Computed values

With RPBE, we obtain for diffusion of the Si self-interstitial along the (113) twin boundary in C54 TiSi2 (a < b < c) (remark: not checked against measurements) a migration barrier along [1-10] of 0.69 eV, a migration energy barrier for the in-plane direction perpendicular to [1-10] of 0.86 eV, a migration barrier along the easiest direction, referenced to bulk of 0.60 eV and a migration barrier in the easiest direction minus the bulk's, plus the segregation energy of -1.20 eV. Calculations on tantalum diffusing by the vacancy mechanism in PtAl2 (Fm-3m) (replacing aluminum, with an aluminum-site vacancy as its partner) with PBEsol on r2SCAN geometries (remark: not checked against measurements; activation energies built on it missed their lab check) yield an Em (3D) of 1.37 eV and an energy of the highest solute–vacancy exchange transition state above the lowest-energy solute–vacancy pair of 1.37 eV. Calculations on Y migration by the vacancy mechanism in Ta2N (P-31m) (on Ta's site, paired with a vacancy of Ta) with r²SCAN (remark: not checked against measurements; activation energies built on it missed their lab check) yield a barrier to migration parallel to the (001) plane of 3.68 eV, an Em (3D), upper bound of 4.27 eV and an energy of the highest solute–vacancy exchange transition state above the lowest-energy solute–vacancy pair of 2.34 eV. Calculations on potassium diffusing by the vacancy mechanism in Os (P6_3/mmc) (replacing osmium, with an osmium-site vacancy as its partner) with RPBE on r2SCAN geometries (remark: not checked against measurements) yield a barrier to migration parallel to the (001) plane of 3.11 eV, an Em (3D), upper bound of 3.27 eV, an energy of the highest solute–vacancy exchange transition state above the lowest-energy solute–vacancy pair of 3.11 eV and a vacancy–solute binding energy, positive for attraction of 1.59 eV. Calculations on diffusion of the pair of substitutional Cu and a vacancy on Ti sites along the Σ5 (210)[001] symmetric tilt grain boundary in rock-salt TiN with GGA-PBEsol (remark: not checked against measurements) yield a migration barrier along [001] of 3.10 eV. With GGA-PBEsol, we obtain for Au_i diffusion in A-type La2O3 (path: the lowest for long-range travel within one plane, charge +1) (remark: not checked against measurements) a migration energy of 0.28 eV. Calculations on Ag_i diffusion in cubic GaAs (path: the lowest for long-range travel, charge +1) with GGA-PBEsol yield a migration energy of 0.28 eV. With RPBE on r2SCAN geometries, we obtain for nickel diffusing by the vacancy mechanism in NbSi2 (P6_222) (replacing silicon, with a silicon-site vacancy as its partner) (remark: not checked against measurements; activation energies built on it missed their lab check) a migration energy along [001] of 0.70 eV, an Em (3D), upper bound of 1.00 eV and an energy of the highest solute–vacancy exchange transition state above the lowest-energy solute–vacancy pair of 0.70 eV. With GGA-PBEsol, we obtain for diffusion of the interstitial N along the coincidence interface of Al3Sc(111) with O-terminated α-quartz SiO2(0001) (periodic interface cell with 3:4 surface cells, 30° between the lattices, SiO2 strain 1.7% × 1.7%) (remark: the same calculation in r2SCAN missed its lab check; an idealized interface; a lower structure may exist) a migration barrier along [10-1] of 1.57 eV, a migration barrier along [-12-1] of 1.57 eV, a migration barrier along the easiest direction, referenced to bulk of 0.47 eV and a migration barrier in the easiest direction minus the bulk's, plus the segregation energy of -1.10 eV. Calculations on diffusion of the pair of substitutional In and a vacancy on Al sites along the Σ5 (210)[001] symmetric tilt grain boundary in L12 Al3Sc with r²SCAN (remark: not checked against measurements) yield a migration barrier along [001] of 1.16 eV, a migration barrier along [1-20] of 1.16 eV, a migration barrier along the easiest direction, referenced to bulk of 0.01 eV and a migration barrier in the easiest direction minus the bulk's, plus the segregation energy of -1.26 eV. Calculations on Ga_i diffusion in RhSi (Pnma) (lattice parameters b < a < c) with r²SCAN (remark: not checked against measurements) yield a migration energy along [010] of 0.60 eV, a barrier to migration parallel to the (100) plane of 0.96 eV, an Em (3D) of 1.64 eV, a formation energy of the highest transition state for Ga migration, referenced to bulk Ga of 2.91 eV, an energy of the true interstitial relative to the lowest-energy configuration, in which it occupies a host site of 0.52 eV and an activation energy for migration as a true interstitial, with no stop on a host atom's site of 1.66 eV. Calculations on Bi migration by the vacancy mechanism in ZrC (Fm-3m) (on C's site, paired with a vacancy of C) with RPBE on r2SCAN geometries (remark: not checked against measurements; activation energies built on it missed their lab check) yield an Em (3D) of 3.30 eV and an energy of the highest solute–vacancy exchange transition state above the lowest-energy solute–vacancy pair of 2.50 eV. With r²SCAN, we obtain for diffusion of the interstitial O along the coincidence interface of Si-terminated NiSi2(111) with Ta-terminated WC-type TaN(0001) (periodic interface cell with 7:12 surface cells, 10.9° between the lattices, TaN strain -1% × -1%) (remark: this method missed its lab check; an idealized interface) a migration barrier along [-101] of 1.83 eV, a migration barrier along [1-21] of 1.83 eV, a migration barrier along the easiest direction, referenced to bulk of 0.87 eV and a migration barrier in the easiest direction minus the bulk's, plus the segregation energy of -1.07 eV. Calculations on germanium diffusing by the vacancy mechanism in V2AlC (P6_3/mmc) (replacing aluminum, with an aluminum-site vacancy as its partner) with RPBE on r2SCAN geometries (remark: not checked against measurements; activation energies built on it missed their lab check) yield a barrier to migration parallel to the (001) plane of 0.80 eV and an energy of the highest solute–vacancy exchange transition state above the lowest-energy solute–vacancy pair of 0.55 eV. With r²SCAN, we obtain for cadmium diffusing by the vacancy mechanism in Ti2AlC (P6_3/mmc) (replacing aluminum, with an aluminum-site vacancy as its partner) (remark: not checked against measurements; activation energies built on it missed their lab check) a barrier to migration parallel to the (001) plane of 0.85 eV and an energy of the highest solute–vacancy exchange transition state above the lowest-energy solute–vacancy pair of 0.59 eV. Calculations on diffusion of the Ru vacancy along the coincidence interface of RuAl(110) with O-terminated α-quartz SiO2(0001) (periodic interface cell with 10:6 surface cells, 0° between the lattices, SiO2 strain 1.1% × -1%) with RPBE (remark: the same calculation in r2SCAN missed its lab check; an idealized interface; not relaxed in its magnetic state; the interface was relaxed in a higher electronic state) yield a migration barrier along [001] of 4.78 eV. With PBEsol on r2SCAN geometries, we obtain for Ge_i diffusion in Ni3Si (Pm-3m) (remark: not checked against measurements) a barrier to migration parallel to the (100) plane of 0.79 eV, an Em (3D) of 1.24 eV and a formation energy of the highest transition state for Ge migration, referenced to bulk Ge of 4.47 eV. Calculations on diffusion of the pair of substitutional Cu and a vacancy on Si sites along the (114)[1-10] symmetric tilt grain boundary in C11b MoSi2 with GGA-PBEsol (remark: not checked against measurements) yield a migration barrier along [1-10] of 1.66 eV, a migration barrier along [22-1] of 3.87 eV, a migration barrier along the easiest direction, referenced to bulk of 1.15 eV and a migration barrier in the easiest direction minus the bulk's, plus the segregation energy of -2.63 eV. Calculations on germanium diffusing by the vacancy mechanism in Nb4N3 (I4/mmm) (replacing niobium, with a niobium-site vacancy as its partner) with r²SCAN (remark: not checked against measurements; activation energies built on it missed their lab check) yield a barrier to migration parallel to the (001) plane of 3.63 eV, an Em (3D), upper bound of 4.12 eV and an energy of the highest solute–vacancy exchange transition state above the lowest-energy solute–vacancy pair of 2.44 eV. With RPBE on r2SCAN geometries, we obtain for Na migration by the vacancy mechanism in Ti2CN (I41/amd) (an ordered alloy, on Ti's site, paired with a vacancy of Ti) (remark: not checked against measurements; activation energies built on it missed their lab check) an Em (3D) of 3.89 eV and an energy of the highest solute–vacancy exchange transition state above the lowest-energy solute–vacancy pair of 2.86 eV. Calculations on potassium diffusing by the vacancy mechanism in V2N (P-31m) (replacing vanadium, with a vanadium-site vacancy as its partner) with optB86b-vdW on r2SCAN geometries (remark: not checked against measurements; activation energies built on it missed their lab check) yield a barrier to migration parallel to the (001) plane of 4.49 eV, an Em (3D), upper bound of 4.59 eV and an energy of the highest solute–vacancy exchange transition state above the lowest-energy solute–vacancy pair of 4.45 eV. With optB86b-vdW on r2SCAN geometries, we obtain for Ir_i diffusion in W (Pm-3n) (remark: not checked against measurements; activation energies built on it missed their lab check) an Em (3D) of 0.47 eV. With GGA-PBEsol, we obtain for diffusion of the pair of substitutional As and a vacancy on Si sites along the (211) twin boundary in C11b WSi2 (remark: not checked against measurements) a migration barrier along [1-20] of 1.71 eV, a migration barrier along [21-5] of 1.71 eV and a migration barrier along the easiest direction, referenced to bulk of 0.71 eV. With optB86b-vdW on r2SCAN geometries, we obtain for Rh_i diffusion in NiSi (Pnma) (lattice parameters b < a < c) (remark: not checked against measurements) a migration energy along [010] of 2.68 eV, a barrier to migration parallel to the (001) plane of 3.10 eV, an Em (3D), upper bound of 3.10 eV, a formation energy of the highest transition state for Rh migration, referenced to bulk Rh of 2.82 eV, an energy of the true interstitial relative to the lowest-energy configuration, in which it occupies a host site of 1.59 eV and an activation energy for migration as a true interstitial, with no stop on a host atom's site of 1.53 eV.